At the r²SCAN level, tetragonal Ca1 Ga4 Mg8 (I4/mmm) shows a Ca-3d N(EF) per eV per Ca atom of 0.46, a Ga-4s N(EF) per eV per Ga atom of 0.095 and a Ga-4p N(EF) per eV per Ga atom of 0.40.